Calculated properties

DFT (r2SCAN) run on IrW [P4/mmm], (102) surface plane finished: work function = 4.62 eV
DFT (r2SCAN) run on Ta2ScCsS6 [P6_3/mcm], (0001) surface plane finished: work function = 1.89 eV
r2SCAN+rVV10 run on W3RbTe3 [P6_3/m], (21-30) surface plane finished: work function = 3.37 eV
DFT (r2SCAN) run on SnRh4FeMn2 [Pmmn], (001) surface plane finished: work function = 4.58 eV
r2SCAN+D4 run on LiTa2S6 [P-31m], (11-21) surface finished: work function = 4.40 eV
DFT (r2SCAN) run on Ru2PrSi2 [P4/nmm], (103) surface plane finished: work function = 4.00 eV
DFT (r2SCAN) run on La2SiSb [Cmcm], (010) surface plane finished: work function = 3.96 eV
DFT (r2SCAN) run on Sr2Ca3LaCu2Zn4Si6 [C2/m], (13-2) surface finished: work function = 3.54 eV